Simulation summary

| compound | space group | system | functional | remark | result |
|---|---|---|---|---|---|
| Mn–Bi pair (neutral atoms, isolated) | - | spin treatment: unrestricted, state: lowest found | scalar-relativistic LDA | unlike r2SCAN's | net number of unpaired spins at a separation of 1.2 Å 0.00; net number of unpaired spins at a separation of 1.3 Å 0.00; net number of unpaired spins at a separation of 1.4 Å 2; net number of unpaired spins at a separation of 1.5 Å 4; net number of unpaired spins at a separation of 1.6 Å 2; net number of unpaired spins at a separation of 1.8 Å 2 |
| gaseous TaCl(NH2) | - | name: amidochlorotantalum | r2SCAN-D4//ωB97X-D3(BJ) | not checked against measurements; a ground state's spin is unsure | ionisation energy (vertical) 7.25 eV; adiabatic ionization energy 7.02 eV; vertical electron affinity 0.56 eV; adiabatic electron affinity EA_ad 0.64 eV; vertical detachment energy of the anion 0.87 eV |
| amorphous Ga-Zn-O with Ga:Zn = 5:1 | - | Ga atom (bonded to 5 O; 3.85 Å from the defect) at interstitial H (charge +1; as a hydroxyl; nearest metals Ga at 2.4 Å, Ga at 2.6 Å, Ga at 2.6 Å, Ga at 2.8 Å and Ga at 3.4 Å) | LAK on r2SCAN geometries | such values missed their lab check; a learned potential made the glass; includes a lasting rearrangement of the glass | C_Q (e²qQ/h) of ⁷¹Ga 26.1 MHz |
| the gas-phase dissociation FeCpH(CO)2 → FeCp(CO)2 + H | - | - | r2SCAN-D4//ωB97X-D3(BJ) | not checked against measurements | BDE at 0 K 2.69 eV |
| orthorhombic ZrSi₂ | Cmcm, orthorhombic | single Si self-diffusion hop by the vacancy mechanism, jump distance 3.48 Å, (Δx, Δy, Δz) = (-0.5, 0.2, 0) fractional, start: Si on 4c, d_NN(Si-Si) = 2.39 Å, end: Si on 4c, d_NN(Si-Si) = 2.60 Å | RPBE + a wind-force scattering model | the same calculation in r2SCAN missed its lab check; the scattering model may not suit this case; the calculated sign isn't robust; its sign is often wrong in transition metals | electron-wind coefficient K = Z*_wind ρ for current along the jump (negative for a push along the electron flow) -18 uOhm cm |
| tetragonal HfO₂ | - | substitutional As impurity at the O site | DD-RSH-CAM | - | nearest-neighbour As–O distance, charge state +7 1.75 Å; distance of the As atom from the lattice site, charge +7 1.67 Å; nearest-neighbour As–O distance, charge state +5 1.74 Å; distance of the As atom from the lattice site, charge +5 1.60 Å; nearest-neighbour As–O distance, charge state +1 1.89 Å; distance of the As atom from the lattice site, charge +1 0.44 Å |
| free-standing ZrO₂ slab (parent phase: polar orthorhombic Pca21, orientation: (001), cation layers: 6) | - | biaxially strained by +3%, positive and negative faces capped with OH⁻ and H⁺ respectively, 1 of each per 28 Å² cell, polar axis [001] | r2SCAN+rVV10 | not checked against measurements | mean bond distance to the cations for 2-coordinate OH on the negatively polarised face 2.22 Å; mean atoms-in-molecules (AIM) charge of OH shared by 2 cations on the negatively poled face -0.69 e |
| InGaZnO4 | P2/m | vacancy of Ga, Ga and Zn ordered in rows, charge -2, spin 1/2, about Cs symmetry, nucleus: Zn with 4 O at 1.95 to 2.01 Å, 1.97 Å from the atom with the most spin, mean of 2 alike | PBEsol on HSE06 geometries | this charge is never the stable one; a lower, rearranged state exists; the state is in doubt; the isotropic part lacks core polarization | ⁶⁷Zn isotropic hyperfine interaction A_iso -15.3 MHz; axial hyperfine parameter b(⁶⁷Zn) (where A∥ = a + 2b) -2.10 MHz |
| amorphous In-Ga-O with In:Ga = 1:1 | - | Ga atom (bonded to 4 O; to 5 O without the defect; 3.56 Å from the defect) at an O vacancy holding one H (charge +1; as H on metal; the missing O was bonded to 2 In and 1 Ga; nearest metals Ga at 1.7 Å, In at 2.1 Å, In at 2.8 Å, Ga at 3.1 Å and Ga at 3.2 Å) | r²SCAN | not checked against measurements; a learned potential made the glass; without the cell's charged background, about 0.2 eV higher per unit of positive charge; with the core hole its sign may differ | initial-state gallium 1s core-electron binding energy minus its mean value in the film without defects 0.54 eV; Ga 1s binding energy shift in the initial-state approximation, relative to the same atom without the defect 0.09 eV |
| Cu3Al | Pmmn | jump of one host Cu atom into a neighboring Cu vacancy, 2.57 Å jump with fractional vector 0, -0.25, 0.5, from the 2b Cu site to the 4e Cu site, with the a axis shorter than b | PBEsol | not checked against measurements | saddle-point energy relative to the initial state 0.65 eV; reverse migration barrier 0.69 eV |
| amorphous In-Zn-O with In:Zn = 1:3 | - | O atom (bonded to 4 Zn; 3.19 Å from the defect) at interstitial H (charge -1; as a hydroxyl; nearest metals Zn at 2.2 Å, In at 2.4 Å, Zn at 2.5 Å, In at 2.6 Å and Zn at 2.6 Å) | HSE06 on r2SCAN geometries | such values missed their lab check; a learned potential made the glass; it may ionize in a larger cell; metals trap two of the electrons, and in HSE06 such forms are almost never as stable as charge +1; includes a lasting rearrangement of the glass | ¹⁷O C_Q 4.06 MHz |
| amorphous Al2O3 with 7.2 OH per nm² | - | reaction O-H* + SnCl4 → O-SnCl3* + HCl, 1.11 nm² cell | rev-vdW-DF2//r2SCAN+rVV10 | not checked against measurements; one patch of a glass that a learned potential made; other bonds change too; the slab has a lower form | reaction energy including product desorption, relative to the separated reactants -0.13 eV |